Simulation summary

RPBE//r²SCAN+rVV10 gives the reaction O-H* + [Cu(iPr-amd)]2 → O-Cu2(iPr-amd)* + HiPr-amd (first ligand exchange; iPr-amd = N,N'-diisopropylacetamidinato) on α-cristobalite SiO2(101) with a single-silanol surface concentration of 4.9 × 10¹⁴ cm⁻² (calculated in a cell of 1.63 square nanometers) (remark: r2SCAN+rVV10 missed its lab check on barriers) a barrier height ΔE‡ referenced to the adsorbed reactant state of 0.76 eV, a transition state energy ETS referenced to the non-interacting reactants of 1.22 eV, a reverse activation barrier Ea,r with respect to the adsorbed products of 0.14 eV and an effective activation barrier E_eff (maximum height of any state above any preceding state, desorption included) of 1.22 eV.
r2SCAN meta-GGA gives a V_O-Al_Hf pair in monoclinic hafnium oxide (O site type: 4 × Hf at mean 2.20 Å, spin polarization 0 μB at q = -1 and 1 μB at q = -2) (remark: the pair isn't bound at some charges; one charge would lose its carrier to a band; the host also self-traps holes; such energies were too low in their lab check) a vertical transition energy for radiative hole capture, initial charge state -2 of 3.97 eV.
r²SCAN+rVV10 predicts that the band of the bend of NH bonded to two Si (mixed with the antisymmetric Si-N stretch of NH bonded to two Si; the 2nd highest in wavenumber of 3 such; one mode per cell) at the reacting site after the step N-H* + HfI4 → N-HfI3* + HI on β-Si3N4(0001) surface terminated with 6.0 NH2 and 6.0 NH per nm² (cell covering 1.5 square nanometres) (remark: the product may have lower forms) has a share of the assigned vibration in the band of 74 %.
r²SCAN ΔSCF on r²SCAN+rVV10 geometries predicts that a C atom (in a molecule with no bond to the surface; bonded to 2 H, O and C) of intact adsorbed SiMe3(OEt) on hydroxyl-terminated α-Al2O3(0001) at a bridging OH coverage of 15.3 nm⁻² (surface coverage 0.73 nm⁻²) (remark: not checked against measurements) has a core-level C 1s binding-energy shift (relative to C bonded to 2 H, O and C in gaseous SiMe3(OEt)) of -0.78 eV, an initial-state part of the C 1s shift (relative to C bonded to 2 H, O and C in gaseous SiMe3(OEt)) of 0.07 eV and a final-state (screening) part of the C 1s shift (relative to C bonded to 2 H, O and C in gaseous SiMe3(OEt)) of -0.85 eV.
LAK on r²SCAN geometries predicts that an In atom (bonded to 5 O; 2.74 Å from the defect) at interstitial H (charge +1; as a hydroxyl; nearest metals Zn at 2.4 Å, In at 2.6 Å, In at 2.7 Å, In at 2.8 Å and In at 3.4 Å) in amorphous 3:1:1 indium-gallium-zinc oxide (remark: such values missed their lab check, which had only other elements; a learned potential made the glass) has a quadrupole coupling constant C_Q of ¹¹⁵In of 186 MHz.
DD-PBE0 on HSE06 geometries gives a Ca_Al-C_N pair in aluminum nitride (charge +1, spin 1/2, about Cs symmetry, nucleus: Al with 3 N at 1.87 Å and 1 C at 1.97 Å, 3.3 Å from the atom with the most spin) (remark: this charge is never the stable one) an e²qQ/h of ²⁷Al of 4.04 MHz and a spin-up minus spin-down electron count in the atom's Voronoi cell of 0.000 electrons.
r²SCAN+rVV10 predicts that a C atom (in C8H20N2Si; bonded to 2 H, N and C; C-N 1.46 Å, C-C 1.52 Å; one of 2 alike) of reacted SiH2(NEt2)2 (split into C8H21N2Si (on Mo) and H (on Mo)) on adsorbate-free Mo (110) facet (surface coverage 0.65 nm⁻²) (remark: other products may be lower) has a distance from C to its nearest bonded H neighbour of 1.09 Å, a distance from C to its farthest bonded H neighbor of 1.10 Å and a height h above the top non-H atom of the adsorbate-free slab of 3.9 Å.
RPBE//rev-vdW-DF2 predicts that atomic I adsorbed on Ru(0001) precovered with 3.1 Me-amd per nm² (1.59 nm² cell, Me-amd: N,N'-dimethylacetamidinate) (remark: the same calculation in rev-vdW-DF2 missed its lab check on clean surfaces) has a chemisorption or physisorption energy (negative if bound) of -2.07 eV.
RPBE ΔSCF on r²SCAN+rVV10 geometries gives a surface Cu atom (bonded to 8 Cu, and to Cl of the adsorbate; 0.1 Å above the adsorbate-free surface's top heavy atom) beside intact adsorbed MoO2Cl2 on adsorbate-free Cu (100) facet (surface coverage 0.99 nm⁻²) (remark: its lab check passed, but had no case like this; at best metastable, as a reacted form is lower) a Cu 2p3/2 binding energy (referenced to the Fermi level, calibrated to one measured line) of 932.49 eV and a binding energy offset of the copper 2p3/2 photoemission peak from the substrate's own peak of -0.32 eV.
r2SCAN meta-GGA gives Ti diffusion via vacancies in niobium disilicide (P6_222) (substituting for Nb, as a complex with a vacant Nb site) (remark: this method missed its lab check; an upper bound) a Q at fixed vacancy concentration of 4.69 eV.
rev-vdW-DF2 predicts that an ordered monolayer of the alcohol C8H18O (R-OH → RO* + ½ H2, R = octyl) on bare RuAl(110) surface (surface density 3.99 molecules per nm², 1 in each cell) (remark: this kind of calculation missed its lab check; r2SCAN+rVV10's magnetism here may be an artefact; such tilts were far too large) has a cant angle of the chains from the surface normal of 45 deg.
B3LYP-D4/C-PCM predicts that the third transition state in the aqueous cleavage of the Si-O bond of Si(OH)2-O in the ring Si(OH)2O(SiH2O)4 (a cluster model of SiO2) by HF2⁻ with NH4⁺ (3 further explicit waters, etchant at 1 mol/L, its parts already together, associative path; at this point: Si-O breaks) has a r(Si–O_leaving) of 2.205 Å and a magnitude of the imaginary vibrational frequency of 123 cm^-1.
r²SCAN + T-matrix and Boltzmann transport gives an Al_Ga center in indium gallium zinc oxide (R3m) (ordered cell, neutral defect density 1e20 cm⁻³) (remark: this method missed its lab check; the real, disordered material conducts heat much less well) an average inverse relaxation time for phonon-defect scattering at 1.5 THz of 0.27 ns⁻¹.